Within r²SCAN molecular dynamics, the recoil ejection of NH3 from the surface of initially bare β-Si3N4(10-10), then modified (added HF: 6.8 per nm²) (kick along the outward normal to the group NH3 as a whole, which has no covalent bonds to the surface and whose N lies 0.69 Å below the highest atom, 1.32 nm² cell at 0 K, one trajectory after a recoil of 0.4899 eV) (remark: may be off, as the trajectory didn't conserve energy well) is found to have a magnetisation integrated within the NH₃ group's atomic spheres at t = 22.3 fs of 0.00 μ_B and a magnetisation integrated within the NH₃ group's atomic spheres at t = 47.8 fs of 0.00 μ_B.